Computed values

Calculations on MoRuP in P-62m, hexagonal with AM05 yield a cell volume per atom of 13.2 Å^3/atom.
With r2SCAN+D3(BJ), we obtain for ZrTiO4Br4 in C2, monoclinic a cell volume per atom of 22.3 Å^3/atom.
Calculations on Pb3Sn2Se2Te3 in Imm2 with mTASK yield a calculated lowest direct bandgap of 0.811 eV.
Calculations on Cs2TlVSe4 in I-42m, tetragonal (pressure: 0.5 GPa) with r²SCAN yield a lowest zone-centre optic mode frequency (negative when imaginary) of 31.37 1/cm, a mean electronic dielectric constant ε∞ of 5.289 and a long-wavelength refractive index n∞ averaged over polarisation directions of 2.300.
With PBE0, we obtain for K2Ba2BiSb in P-4m2 a cell volume per atom of 47.7 Å^3/atom.
With r²SCAN, we obtain for Li2TlAsI6 in R-3, rhombohedral (uniaxial strain ε = -1% along [0001]) a unit-cell edge length a of 7.378 angstrom, a lattice constant c of 24.05 angstrom, a density ρ of 4.634 g/cm³, a mean nearest-neighbour (NN) spacing of 2.957 angstrom, a smallest first-neighbour distance of arsenic of 2.883 angstrom and a distance from arsenic to the furthest atom in its first coordination sphere of 2.883 angstrom.
With r2SCAN+D4, we obtain for KMgAgTe2 in I-4m2, tetragonal a cell volume per atom of 30.5 Å^3/atom.
Calculations on BaCu2GaS4 in I-42m, tetragonal with optB88-vdW yield a calculated energy gap of 0.00 eV.
With HSE, we obtain for LuInSe2 in R3m, rhombohedral (+1% equibiaxial strain in (0001), other strain components zero) a mean nearest-neighbour (NN) spacing of 2.948 angstrom, a smallest first-neighbour distance of indium of 3.285 angstrom and a distance from indium to the furthest atom in its first coordination sphere of 3.390 angstrom.
With HSE03, we obtain for TiMo5RuAg in Pmm2, orthorhombic a calculated energy gap of 0.00 eV.
With PBEsol+SOC, we obtain for KSnH in P21/m, monoclinic a hole effective mass (harmonic mean over directions) of 0.261 m_e, a shear modulus (VRH average) of 9.68 GPa, a modulus of elasticity (Hill average) of 24.07 GPa, a Poisson's ratio (Voigt–Reuss–Hill average) of 0.243 and a longitudinal sound speed in the polycrystalline material of 2.935 km s⁻¹.
Calculations on NiAs-type MgSe in P63/mmc with PBEsol+D4 yield a static dielectric constant κ of 14.7.
With GLLB-SC, we obtain for ScCa2BiO6 in R3, rhombohedral (strained +1.12% in shear between [0001] and [11-20]) a calculated energy gap of 4.44 eV.
With LDA (VWN), we obtain for CaAuGe in P-6m2, hexagonal a D(E) averaged from about 0.2 eV below to about 0.2 eV above EF of 0.340 states/eV per atom and a mean Fermi speed of 6.842 10⁵ m/s.
Calculations on CsInO2 in R-3m with GGA-PBEsol (remark: without LO-TO splitting) yield a highest Γ-point phonon frequency of 447 1/cm.
Calculations on AuAl3As2Se2 in P-4m2 with GGA-PBEsol yield a hole effective mass (harmonic mean over directions) of 0.198 m_e.
With GGA-PBEsol, we obtain for Ta6C5 in C2/m, monoclinic (-1% equibiaxial strain in (001)) (remark: without LO-TO splitting) a highest Γ-point phonon frequency of 735 1/cm.
With MACE-MPA-0 (machine-learned potential), we obtain for Ti2Ag2C in R-3m, rhombohedral a lowest zone-centre optic mode frequency (negative when imaginary) of 60.19 1/cm.
With r²SCAN, we obtain for Ba2FeO2F2 in I4/mmm, tetragonal (in the Sr2FeO2F2 lattice) a total magnetic moment per atom of 0.53 Bohr magnetons per atom.
With SevenNet-0 (machine-learned potential), we obtain for BaZrAs2O8 in P-3, trigonal a bulk modulus B of 32 GPa.
With SevenNet-l3i5 (machine-learned potential), we obtain for SrBaTi2N4 in P4mm a ΔHf of -1.35 eV/atom.
Calculations on FeIr2Cd3 in P4/mmm, tetragonal with GGA-PBEsol (remark: not the ground state; without LO-TO splitting) yield a highest Γ-point phonon frequency of 220 1/cm.
Calculations on Cs2AgCl7 in I4/mmm, tetragonal (uniaxial strain ε = +0.8% along [001]) with HSE yield a calculated energy gap of 1.81 eV.
Calculations on germylrubidium in P21/m, monoclinic with HSE (remark: doubtful: two programs disagree under PBEsol) yield an average nearest-neighbor distance around Ge (CN = 3) of 1.607 angstrom.
Calculations on GdRu2 in Fd-3m, cubic with HSE (remark: not the ground state) yield a cell volume per atom of 17.7 Å^3/atom.
With HSE, we obtain for Ba6Se3TeS2 in C2/m, monoclinic a calculated energy gap of 2.67 eV.
Measurements on unstrained CaO (Fm-3m) find an electronic permittivity of 3.27. Measurements on unstrained CaO (cubic, Fm-3m) find a refractive index of 1.8396 (single crystal, at 589 nm, 298 K). Calculations on calcium oxide in P63/mmc, hexagonal (+0.75% equibiaxial strain in (0001)) with r2SCAN+D4 yield a lowest zone-centre optic mode frequency (negative when imaginary) of 181.8 1/cm, a mean electronic dielectric constant ε∞ of 3.589, a long-wavelength refractive index n∞ averaged over polarisation directions of 1.894 and an optical anisotropy Δn (ne − no) of 0.027.
With GGA-PBEsol, we obtain for Sc2GeTe in P63/mmc, hexagonal (uniaxial strain ε = +2.4% along [11-20]) a calculated energy gap of 0.00 eV.
Calculations on TiV3CN3 in Pm-3m, cubic with DFT-LDA yield a calculated energy gap of 0.00 eV.
Calculations on TaPdRhAl in I4/mmm, tetragonal with r²SCAN yield a D(E) averaged from about 0.4 eV below to about 0.4 eV above EF of 0.406 states/eV per atom, a maximum phonon frequency at Γ (simulation cell) of 354.7 1/cm and an enthalpy of mixing ΔH_mix from the P4/mmm end members TaRh2Al and TaPd2Al of -8.199 meV/atom.
With r²SCAN, we obtain for YPtP in P-6m2, hexagonal a cell volume per atom of 19.0 Å^3/atom.
Calculations on Hg2Te2Se3S in Cm, monoclinic (+1.5% equibiaxial strain in (001), other strain components zero) with PET-OMat-S+D3(BJ) (machine-learned potential) (remark: without LO-TO splitting) yield a highest Γ-point phonon frequency of 281 1/cm.